DFT results

Formula & Symmetry & System & Theory & Remark & Result \\
\hline
rhombohedral Sc3GaAlN5 & R3m, rhombohedral & uniaxially strained by -3% along [0001] & DFT (PBEsol) & - & energy relative to the unstrained cell 9.307 meV/atom; uniaxial stress, positive in tension -7.528 GPa \\
orthorhombic HgSe & Pnma, orthorhombic & -1.5% (100) biaxial strain & DFT-LDA & - & energy relative to the unstrained cell 2.926 meV/atom; mean in-plane stress, positive in tension -1.258 GPa \\
monoclinic SrZrSi2O7 & C2, monoclinic & -1% (001) biaxial strain & r2SCAN meta-GGA & - & energy relative to the unstrained cell 1.677 meV/atom; mean in-plane stress, positive in tension -2.083 GPa \\
Zr3S2Se4 & R3 & +2% uniaxial strain along [0001] & PET-OMat-S+D3(BJ) (machine-learned potential) & - & energy relative to the unstrained cell 1.335 meV/atom; uniaxial stress, positive in tension 0.861 GPa \\
tetragonal Ag2CdI4 & I-42m, tetragonal & -1.2% (100) biaxial strain & DFT (PBEsol) & - & energy relative to the unstrained cell 0.557 meV/atom; mean in-plane stress, positive in tension -0.209 GPa \\
trigonal SnGe12Si3 & P3m1, trigonal & +1.5% (0001) biaxial strain & PET-MAD-S 1.6 (machine-learned potential) & - & energy relative to the unstrained cell 4.598 meV/atom; mean in-plane stress, positive in tension 2.080 GPa \\
wurtz-stannite Ag2CdSiS4 & - & +2.4% equibiaxial strain in (010), other strain components zero & DFT (PBEsol) & - & energy relative to the unstrained cell 10.75 meV/atom; mean in-plane stress, positive in tension 3.182 GPa \\
3C-SiC & F-43m, cubic & +1.5% (110) biaxial strain & AM05 & - & energy relative to the unstrained cell 7.871 meV/atom; mean in-plane stress, positive in tension 8.031 GPa \\
rhombohedral AlGaN2 & R3m, rhombohedral & +1.6% equibiaxial strain in (0001), other strain components zero & vdW-DF-C09 & - & energy relative to the unstrained cell 8.069 meV/atom; mean in-plane stress, positive in tension 7.045 GPa \\
ZrS3 & P21/m & -1% uniaxial strain along [100] & rVV10 & - & energy relative to the unstrained cell 0.746 meV/atom; uniaxial stress, positive in tension -1.039 GPa \\
SnGeSTe & Pm & -1% biaxial strain in the (100) plane & rev-vdW-DF2 & - & energy relative to the unstrained cell 0.950 meV/atom; mean in-plane stress, positive in tension -0.545 GPa \\
chalcopyrite MgSiAs2 & - & under +5.4% shear between [001] and [100] & r2SCAN meta-GGA & - & energy relative to the unstrained cell 10.13 meV/atom; shear stress 2.575 GPa \\
monoclinic Ba2YZrO6 & C2/m, monoclinic & +1.2% (001) biaxial strain & MACE-MPA-0 (machine-learned potential) & - & energy relative to the unstrained cell 2.280 meV/atom; mean in-plane stress, positive in tension 1.847 GPa \\
zircon-type ZrSiO4 & - & +3% (110) biaxial strain & SevenNet-l3i5 (machine-learned potential) & - & energy relative to the unstrained cell 17.92 meV/atom; mean in-plane stress, positive in tension 8.397 GPa \\
InAlN2 & R3m & +3% biaxial strain in the (10-10) plane, other dimensions held & SevenNet-0 (machine-learned potential) & - & energy relative to the unstrained cell 26.83 meV/atom; mean in-plane stress, positive in tension 10.03 GPa \\
tetragonal AgHg2InSe4 & I-42m, tetragonal & -3% equibiaxial strain in (001), other strain components zero & r2SCAN+D3(BJ) & - & energy relative to the unstrained cell 19.30 meV/atom; mean in-plane stress, positive in tension -3.888 GPa \\
chalcopyrite ZnSnN2 & - & +0.5% (001) biaxial strain & r2SCAN+D3(BJ) & - & energy relative to the unstrained cell 0.349 meV/atom; mean in-plane stress, positive in tension 0.833 GPa \\
rhombohedral ZnSe & R3m, rhombohedral & -2% (0001) biaxial strain & r2SCAN meta-GGA & - & energy relative to the unstrained cell 7.913 meV/atom; mean in-plane stress, positive in tension -2.860 GPa \\
ZrGeO4 & Cmmm & +1.6% biaxial strain in the (010) plane, other dimensions held & DFT-LDA & - & energy relative to the unstrained cell 11.52 meV/atom; mean in-plane stress, positive in tension 10.11 GPa \\
trigonal CaMg5P4 & P-3m1, trigonal & +1.6% (0001) biaxial strain & PBEsol+D3 & - & energy relative to the unstrained cell 4.877 meV/atom; mean in-plane stress, positive in tension 2.255 GPa \\
CdIn2GeSbAs3 & Cm & +1.5% uniaxial strain along [010] & DFT-LDA & - & energy relative to the unstrained cell 1.243 meV/atom; uniaxial stress, positive in tension 1.061 GPa \\
monoclinic MgZnO2 & C2/m, monoclinic & uniaxially strained by -2% along [010] & r2SCAN meta-GGA & - & energy relative to the unstrained cell 3.462 meV/atom; uniaxial stress, positive in tension -5.784 GPa \\
InAl2P2As & I-4m2 & -4.5% biaxial strain in the (110) plane & r2SCAN+D4 & - & energy relative to the unstrained cell 37.07 meV/atom; mean in-plane stress, positive in tension -6.096 GPa \\
Al2PAs & R-3m & +2.4% biaxial strain in the (0001) plane & GFN1-xTB (tight binding) & - & energy relative to the unstrained cell 7.169 meV/atom; mean in-plane stress, positive in tension 2.990 GPa \\
orthorhombic Al4CO4 & Cmc21, orthorhombic & +2.25% [001] uniaxial strain, lateral dimensions fixed & CHGNet 0.3.0 (machine-learned potential) & - & energy relative to the unstrained cell 3.211 meV/atom; uniaxial stress, positive in tension 3.484 GPa \\
hexagonal LaFBr2 & P63/mmc, hexagonal & uniaxially strained by +0.75% along [11-20] & HSE06+D3 & - & energy relative to the unstrained cell 0.321 meV/atom; uniaxial stress, positive in tension 0.561 GPa \\
trigonal In5AlP4Sb2 & P3m1, trigonal & uniaxially strained by -0.75% along [1-100] & GAM & - & energy relative to the unstrained cell 0.242 meV/atom; uniaxial stress, positive in tension -0.441 GPa \\
Na2HgSiS4 & I-42m & -1.5% uniaxial strain along [110] & DFT (PBEsol) & - & energy relative to the unstrained cell 1.053 meV/atom; uniaxial stress, positive in tension -0.941 GPa \\
wurtzite GaP & P63mc & -2.25% biaxial strain in the (11-20) plane & PET-MAD-S 1.6 (machine-learned potential) & - & energy relative to the unstrained cell 11.42 meV/atom; mean in-plane stress, positive in tension -4.133 GPa \\
tetragonal Ga2GeTe & I-42d, tetragonal & +1% (001) biaxial strain & optPBE-vdW & - & energy relative to the unstrained cell 1.193 meV/atom; mean in-plane stress, positive in tension 0.683 GPa \\
h-BN & P63/mmc, hexagonal & +1.2% (0001) biaxial strain & DFT-LDA & - & energy relative to the unstrained cell 7.932 meV/atom; mean in-plane stress, positive in tension 13.19 GPa \\
monoclinic RbAg2AuS2 & C2/m, monoclinic & +1.6% (010) biaxial strain & optB88-vdW & doubtful: it relaxed to a cell whose proportions differ from the given one's by over 8% & energy relative to the unstrained cell 1.005 meV/atom; mean in-plane stress, positive in tension 0.369 GPa \\